r²SCAN+SOC gives a (110) slab of Ir2VZn (space group P4/mmm) (7.9 Å thick layer) a surface formation energy of 2.61 J/m^2. vdW-DF2 gives a lithium dopant on a silicon site (Li(Si)) in full-Heusler Co2FeSi (on 1 of 8 sublattice sites) a N(E) within ~0.4 eV of EF of 0.960 states/eV per atom, a near-EF spin polarization of -57.92 %, a net spin magnetisation per cell of 42.76 Bohr magnetons and a maximum local spin moment of 2.778 Bohr magnetons. PBEsol predicts that a (11-20) slab of CoPd (space group P-6m2) (6.6 Å thick layer) has a net magnetization of 1.10 μ_B/atom. HSE06 gives CuPd2Sn (space group P4/mmm) a N(E) within ~0.4 eV of EF of 0.308 states/eV per atom. HISS predicts that CoCu6Al (space group R-3m) has a calculated electronic band gap of 0.00 eV. HSE06+D3 gives ordered BiSe0.5S1.5 (space group Cm) a mixing energy relative to BiSe2 and BiS2 in the C2/m structure of 5.772 meV per atom. LDA gives a 2D form of O8W2Zr (space group P-3m1) (layer count 1) an electron affinity of 5.73 eV. vdW-DF-cx predicts that a (11-20) slab of CoLa2NiO6 (space group R-3) (10.9 Å thick layer) has a N(E) within ~0.2 eV of EF of 0.643 states/eV per atom and a maximum local spin moment of 1.371 Bohr magnetons. PET-OMAD-S (machine-learned potential) gives a (110) slab of AgCaGa4 (space group C2/m) (5.1 Å thick layer) a surface formation energy of 0.67 J/m^2. vdW-DF2 gives CoFe2Ni4 (space group I4/mmm) a N(E) within ~0.4 eV of EF of 1.446 states/eV per atom, a near-EF spin polarization of -22.64 % and a maximum local spin moment of 2.201 Bohr magnetons. MACE-MPA-0 (machine-learned potential) predicts that Cu6PdPt5 (space group P2/m) has a bulk elastic modulus of 165 GPa. r²SCAN+D3(BJ) predicts that TaNb3S8 (space group Imm2) has a ρ of 5.176 g cm⁻³, a mean distance to the closest neighbouring atom of 2.463 Å, a lattice parameter along the a axis of 3.326 Å, a b lattice parameter of 23.94 Å, a cell parameter along the c axis of 5.770 Å and an average nearest-neighbor distance around Ta (CN = 6) of 2.466 Å. HSE06 gives a (100) slab of CaCl6CsMn (space group C2) (6.9 Å thick layer) a surface formation energy of 0.12 J/m^2. PBEsol gives Bi substituting for Se in BaAg2GeSe4 (space group I222) (1 in 16) a calculated energy separation between the highest filled and lowest empty states of 0.000 eV. HSE06 gives a (0001) slab of Cu3Si (space group P63/mmc) (8.1 Å thick layer) a N(E) within ~0.2 eV of EF of 0.197 states/eV per atom. PBEsol gives a palladium dopant on a gold site (Pd(Au)) (6-fold site) in Au5Ba2Pt5 (space group Pmmm) (on 1 of 10 sublattice sites) a N(E) within ~0.4 eV of EF of 0.510 states/eV per atom. MACE-MPA-0 (machine-learned potential) gives a carbon dopant on a silicon site (C(Si)) in wadsleyite (Mg2O4Si) (on 1 of 8 sublattice sites) an energy of substitution of 5.81 eV. r²SCAN+D3(BJ)-ATM gives a zinc dopant on a magnesium site (Zn(Mg)) (4-fold site) in Ge3Mg2O8 (space group P63mc) (on 1 of 4 sublattice sites) an energy of substitution of 2.62 eV. LDA predicts that the neutral helium interstitial (He(i)) in AgF6KRu (space group P312) (supercell size: 27 atoms) (remark: doubtful: the cells may differ in a second way, such as a distortion that only some of them made, so their differences needn't come from the stated change) has a maximum local spin moment of 1.481 Bohr magnetons. HSE06 gives a (11-20) slab of AgAl6NiPt2 (space group P3m1) (8.4 Å thick layer) a vacuum work function of 4.80 eV. N12 predicts that GaLaSe4Y4 (space group Cm) (remark: doubtful: it includes the strain energy of another functional's geometry) has a mixing energy relative to La5GaSe4 and Y5GaSe4 in the I4/m structure of 13.22 meV per atom. PBEsol predicts that the neutral oxygen vacancy (V(O)) (site 2 of 4) in Ir2O8RuW (space group Cmm2) (24-atom cell, μi = μi(pure element)) has an E_form of 3.52 eV. PBEsol predicts that the neutral strontium vacancy (V(Sr)) in Ga2Rh2Sr (space group I4/mmm) (25-atom cell, μi = μi(pure element)) has an E_form of 3.74 eV. PBEsol predicts that FeCo3Ni2 (space group P3m1) has a N(E) within ~0.2 eV of EF of 1.165 states/eV per atom, a near-EF spin polarization of -59.97 %, a polycrystalline shear modulus in the Voigt-Reuss-Hill approximation of 90.97 GPa, a VRH Young's modulus of 239.4 GPa, an elastic modulus C11 of 377.6 GPa and an elastic modulus C12 of 145.4 GPa. WC gives B4Nb3 (space group Immm) a N(E) within ~0.2 eV of EF of 0.297 states/eV per atom. r2SCAN predicts that a (110) slab of CuInSn (space group F-43m) (4.5 Å thick layer) (remark: doubtful) has a vacuum work function of 4.29 eV. OFR2 gives the (0001) surface of Pd3NiSb8 (space group R-3) (11.1 Å film) (remark: doubtful: it includes the strain energy of another functional's geometry) a surface formation energy of 0.99 J/m^2. PBEsol gives RuW8 (space group I4/mmm) (remark: without LO-TO splitting) an ω_max(Γ) of 199 1/cm. PET-OMat-S (machine-learned potential) gives a carbon dopant on a phosphorus site (C(P)) (site 4 of 4) in ordered In0.4Ga0.6P0.8Sb0.2 (space group Cm) (on 1 of 12 sublattice sites) an energy of substitution of 2.88 eV. r²SCAN+rVV10 gives the neutral strontium vacancy (V(Sr)) (next to 6 As, 3 Cu and 3 Fe) in As4Cu2Fe2Sr3 (space group P-3m1) (supercell size: 33 atoms) a N(E) within ~0.4 eV of EF of 0.351 states/eV per atom, a near-EF spin polarization of -15.09 %, a net spin magnetisation per cell of 20.38 Bohr magnetons and a maximum local spin moment of 3.215 Bohr magnetons. r2SCAN predicts that Mo substituting for Pt in PtS (space group P42/mmc) (1 in 16) (remark: doubtful: the cell's symmetry or starting geometry may have kept it from a lower structure) has a lattice parameter along the a axis of 3.497 Å, a cell parameter along the c axis of 6.093 Å, a doped-site bond distance d_avg, averaged over the 4 nearest neighbours of 2.390 Å and a relative change in mean atomic volume of -0.205 %. r2SCAN predicts that the neutral yttrium vacancy (V(Y)) in Ir3Y2Zn (space group R-3m) (supercell size: 24 atoms) has a mean outward NN displacement Δr around the defect of -0.045 Å and a largest displacement magnitude among host-lattice atoms of 0.589 Å.